HSE06 run on oxygen-vacancy–fluorine complex near the interface of an amorphous HfO₂ film on amorphous SiO₂, in the amorphous HfO₂, 0.3 Å away from interface 1 (remark: one site in one model; a lower structure may be missing; its depth differs with its charge; not checked against measurements) finished: binding energy (positive if bound) relative to interstitial F 4.8 Å into the amorphous SiO2 (Fermi level at the VBM of amorphous HfO2) = 1.28 eV, binding energy (positive if bound) relative to interstitial F 4.8 Å into the amorphous SiO2 (Fermi level at mid-gap of amorphous HfO2) = 3.50 eV